Q: What does r²SCAN on HSE06 geometries give for the point defect Vac(Ti) in rutile titanium(IV) oxide (P4₂/mnm) (charge 0, spin 1, about C1 symmetry, nucleus: O with 2 Ti at 1.79 to 1.81 Å, 2.45 Å from the atom with the most spin) (remark: the state is in doubt)?
A: The ¹⁷O CQ is -0.37 MHz and the spin density integrated over the atom's Voronoi cell is 0.032 electrons.

Q: What does rev-vdW-DF2 give for CO₂ adsorbate on the clean (111) surface of nickel (intact molecule, surface coverage 1.20 nm^-2) (remark: the same calculation in r2SCAN+rVV10 missed its lab check)?
A: The Ead (negative values indicate attraction to the surface) is -0.02 eV.

Q: What does r²SCAN with semicore states give for an O atom (bonded to 2 In and 2 Zn at 2.03 to 2.15 Å) in amorphous InGaZnO4 (cooled at 270 K/ps) (defect-free, quenched sample 2) (remark: such values missed their lab check; a learned potential made the glass)?
A: The C_Q (e²qQ/h) of ¹⁷O is 4.28 MHz.

Q: What does ωB97X-D3(BJ) give for gaseous ZrCl(OH)2⁺ (singlet, cation of: chlorodihydroxozirconium)?
A: The Hirshfeld atomic charge of Zr is 1.23 e, the Hirshfeld atomic charge of Cl is -0.08 e and the Hirshfeld (stockholder) charge on each hydroxo group is -0.07 e.

Q: What does HSE06 hybrid DFT give for a nearest-neighbor As(Si)–Vac(O) pair in alpha-quartz silicon(IV) oxide (charge 0, spin 1/2, about C1 symmetry, nucleus: O with 1 Si at 1.62 Å and 1 As at 1.77 Å, 3.42 Å from the atom with the most spin)?
A: The ¹⁷O A_iso is 12.2 MHz, the ¹⁷O anisotropic HFCC A_aniso (A∥ = A_iso + 2A_aniso) is -2.25 MHz, the ¹⁷O CQ is -7.34 MHz, the EFG asymmetry (Vxx − Vyy)/Vzz is 0.24, the spin density integrated over the atom's Voronoi cell is 0.008 electrons and the atomic s spin population ρs (PAW sphere) is -0.001 electrons.

Task: estimate the r²SCAN + a Boltzmann size-effect model result for Al1 Os1 (Pm-3m) (single-crystalline, specularity parameter p = 0, average over crystal orientations) (remark: not checked against measurements; its bulk resistivity comes from a calculation that missed its lab check).
Answer: film resistivity ρ at t = 5 nm, T = 295 K 12.1 μΩ·cm, film resistivity ρ at t = 10 nm, T = 295 K 9.27 μΩ·cm, film resistivity ρ at t = 20 nm, T = 295 K 7.79 μΩ·cm and film resistivity ρ at t = 50 nm, T = 295 K 6.94 μΩ·cm

Task: estimate the r²SCAN-D4//ωB97X-D3(BJ) result for the gas-phase dissociation Ge(dmamp)2 → Ge(dmamp) + dmamp (dmamp: 1-dimethylamino-2-methyl-2-propoxo) (remark: not checked against measurements).
Answer: bond dissociation energy (BDE) at 0 K 3.74 eV

Q: What does r²SCAN + Landauer transport give for O in fcc Rh (at the Σ7 (321)[-111] STGB) (interstitial impurity, 1.23 impurity atoms per nm²) (remark: this method missed its lab check on pure metals' clean boundaries; may not be converged)?
A: The impurity-induced excess boundary resistance (resistance × area) is -0.025 fΩ m², the resistance-area product is 0.478 fΩ m², the average electron reflection coefficient is 52.5 % and the Landauer conductance per unit area is 1.098 ×10¹⁵ S/m².

Task: estimate the rev-vdW-DF2 on r²SCAN+rVV10 geometries result for one H2 molecule on free-standing monolayer 1H-WSe2 with one Se vacancy in the upper face (remark: r2SCAN+rVV10 missed its lab check on the few such cases measured; the molecule can also react with the sheet).
Answer: adsorption energy (in its physisorption well on the upper side, negative if bound) -0.087 eV

Task: estimate the ωB97M-V//ωB97X-D3(BJ) result for the gas-phase dissociative ionization e⁻ + ZrCl(OMe)3 → ZrCl(OMe)2⁺ + OCH3 + 2 e⁻ (remark: not checked against measurements).
Answer: thermodynamic energy threshold E_thr at 0 K 11.33 eV

Task: estimate the r²SCAN+rVV10 with PBEsol's Born charges and ε∞ result for a rutile-based superlattice of TiO₂ and SiO₂ layered parallel to the (100) plane (7/1 cation-layer stacking, stress-free P2/m structure, axes of ideal rutile, monodomain, clamped-cell response at 0 K) (remark: this method missed its lab check; undoped rutile TiO2 comes out much too soft).
Answer: static relative permittivity εr (lowest principal value) 64.1, intermediate principal static relative permittivity 103 and largest principal static dielectric constant 199

Q: What does LAK on r²SCAN geometries give for a Ga atom (bonded to 5 O; 3.93 Å from the defect) at an O vacancy (charge +2; the missing O was bonded to 3 Ga and 1 Zn; nearest metals Ga at 1.9 Å, Zn at 2.4 Å, Ga at 2.4 Å, Ga at 2.5 Å and Ga at 3.2 Å) in amorphous Ga-Zn oxide (Ga:Zn = 5:1) (remark: such values missed their lab check; a learned potential made the glass)?
A: The ⁷¹Ga quadrupole coupling C_Q (eQV_zz/h) is -27.3 MHz.

Q: What does LAK on r²SCAN geometries give for Zr-doped ZnO (P63mc, 6.25% of Zn sites substituted, 2.6×10²¹ cm⁻³) (periodic dopants in charge state q = 0, undoped lattice parameters from r2SCAN, w/o SOC) (remark: not checked against measurements)?
A: The doped-to-undoped band velocity ratio at the Fermi surface, corrected for supercell band folding is 0.94, the spectral weight retained by the unfolded band at EF is 85 %, the Zr band character at EF is 6.2 % and the percentage contribution of the replaced atom to the undoped band at the Fermi level is 2.6 %.

Task: estimate the HSE06-D3(BJ)//r²SCAN+rVV10 result for the reaction BH* → B* + H* (decomposition of an adsorbed fragment; the group's H moves to a surface Si atom that is bonded to its site) bridging neighbouring atoms of two dimers in one row (Si and Si) on otherwise clean Si(001)-2×1 (2.36 nm² cell) (remark: r2SCAN+rVV10 missed its lab check on barriers; a higher saddle may lie on the way; a spin crossing wasn't calculated; a state with two lone dangling bonds may have a lower, spin-polarized form; its electronic state is in doubt; the surface rearranged as it relaxed).
Answer: activation barrier 2.21 eV and reverse activation barrier Ea(rev) 1.60 eV

Task: estimate the harmonic transition-state theory on optB88-vdW//rev-vdW-DF2 result for the reaction Ti(NH2)F3* → Ti(NH2)F2* + F* on N/Ti-terminated TiN(100) (remark: the same calculation in rev-vdW-DF2 missed its lab check on barriers).
Answer: log10(kf/s⁻¹) at 200 °C -6.5, log10(kf/s⁻¹) at 300 °C -3.0, log10(kf/s⁻¹) at 400 °C -0.5 and log10(k_rev/s⁻¹) at 300 °C, per site at unit coverages 7.1

Q: What does PBE0-D3(BJ)//ωB97X-D3(BJ) give for the gas-phase dissociative ionization e⁻ + GaH(NH2)2 → GaH(NH2)⁺ + NH2 + 2 e⁻ (remark: not checked against measurements)?
A: The thermodynamic energy threshold E_thr at 0 K is 10.56 eV.

Q: What does ωB97X-D3(BJ) give for the transition state of the gas-phase reaction Ru(C2H5)Cp(CO)2 + Si(NH2)4 → Ru(NH2)Cp(CO)2 + Si(NH2)3(CH2CH3) (singlet path; second reactant: a molecular model of an amino group; surface modeled: silicon nitride) (remark: another of the model's groups binds in the highest saddle, which may lie too low)?
A: The breaking Ru–C bond length is 2.70 Å, the MBO of the breaking Ru–C bond is 0.18, the breaking Si–N bond length is 1.80 Å, the MBO of the breaking Si–N bond is 0.90, the forming Ru–N bond length is 2.13 Å and the forming-bond Ru-N Mayer BO is 0.47.

Task: estimate the r²SCAN molecular dynamics result for one impact of a neutral 15 eV He atom on bare W(100) surface (perpendicular impact on a slab at 0 K, lateral offsets of 0.46 Å from an uppermost W and 1.80 Å from W lying 1.5 Å below the top, depth positive below the highest host atom) (remark: one trajectory, not a mean).
Answer: instantaneous slab kinetic energy (t = 0.5 fs) 0.00 eV, instantaneous slab kinetic energy (t = 2.9 fs) 0.00 eV, instantaneous slab kinetic energy (t = 5.3 fs) 0.00 eV, instantaneous slab kinetic energy (t = 7.8 fs) 0.00 eV, instantaneous slab kinetic energy (t = 10.5 fs) 0.18 eV and instantaneous slab kinetic energy (t = 11.9 fs) 0.61 eV

Q: What does HSE06 on r²SCAN geometries give for InGaZnO₄ in the R3m structure with 25% Nb occupancy of the In positions (dopant density 3.1×10²¹ cm⁻³) (crystal with Ga and Zn in separate layers, periodic array of neutral dopants, at the undoped r2SCAN lattice, site symmetry 3m, no spin-orbit coupling) (remark: not checked against measurements; another form is close in energy, and other methods may prefer it; its carriers are neither clearly free nor bound)?
A: The mean energy of the lowest majority-spin Nb d level in the conduction band (above the valence band edge) is 3.21 eV, the bottom of the lowest majority-spin Nb d level in the conduction band (above the valence band edge) is 3.17 eV, the top of the lowest majority-spin Nb d level in the conduction band (above the valence band edge) is 3.29 eV, the electron occupancy of the lowest spin-up (majority) Nb d level in the conduction band is 100 % and the share on Nb of the lowest majority-spin Nb d level in the conduction band is 80 %.

Q: What does transition-state theory on r²SCAN+rVV10 give for tetrakis(dimethylamido)hafnium adsorbed on a full inhibitor layer of butylphosphonic acid (bound by BuPO3H2 → PC4H10O3* + H*; 3.8 per nm²) on clean TiSi₂(001) with the C54 structure (1.57 nm² supercell, gas pressure 10 Pa) (remark: not checked against measurements; the slab has a lower form; with estimated vibrations)?
A: The log10 θeq of the intact molecule at 250 °C, neglecting reactions is -7.9.

Task: estimate the harmonic transition-state theory on r²SCAN+rVV10//rev-vdW-DF2 result for the reaction SiH3* → SiH2* + H* on Mo(110) (remark: the same calculation in rev-vdW-DF2 missed its lab check on barriers).
Answer: log10(kf/s⁻¹) at 200 °C 12.1, log10(kf/s⁻¹) at 300 °C 12.3, log10(kf/s⁻¹) at 400 °C 12.4 and log10(k_rev/s⁻¹) at 300 °C, per site at unit coverages 8.1

Task: estimate the harmonic transition-state theory on r²SCAN+rVV10//rev-vdW-DF2 result for PF₂* dissociation to PF* + F* at the (0001) surface of ruthenium (remark: the same calculation in rev-vdW-DF2 missed its lab check on barriers).
Answer: log10(kf/s⁻¹) at 200 °C 5.6, log10(kf/s⁻¹) at 300 °C 6.9, log10(kf/s⁻¹) at 400 °C 7.8 and log10(k_rev/s⁻¹) at 300 °C, per site at unit coverages 4.1

Q: What does harmonic transition-state theory on optB88-vdW//rev-vdW-DF2 give for the reaction NbI2* + H* → NbI* + HI* on Si-terminated NbSi2(10-12) (remark: the same calculation in rev-vdW-DF2 missed its lab check on barriers; the surface itself rearranges; a lower path, on which other bonds change too, may exist)?
A: The base-10 logarithm of the per-site forward rate constant in s⁻¹ at 200 °C and unit coverages is -11.1, the base-10 logarithm of the per-site forward rate constant in s⁻¹ at 300 °C and unit coverages is -6.7, the base-10 logarithm of the per-site forward rate constant in s⁻¹ at 400 °C and unit coverages is -3.6 and the log10(k_rev/s⁻¹) at 300 °C, per site at unit coverages is 8.5.

Task: estimate the RPBE on r²SCAN geometries result for the point defect Pt(W) in tungsten silicide (I4/mmm) (remark: not checked against measurements; may not be converged with the cell's size).
Answer: dissolution energy of Pt with elemental bulk Pt and W as reference states 1.81 eV